With PBEsol, we obtain for CuAuMg6Zn4 in Imm2, no. 44 (remark: doubtful: the cell and its end members may not have kept one structure) a formation energy referenced to the Amm2 phases of AuMg3Zn2 and CuMg3Zn2 of 7.245 meV atom⁻¹.